Simulation summary

Task: estimate the DFT-PBEsol result for the Cd-Ag compound CdAg [P4/mmm, no. 123] (remark: doubtful: the cell and its end members may not have kept one structure).
Answer: mixing energy relative to Cd and Ag in the Fm-3m structure -85.52 meV atom⁻¹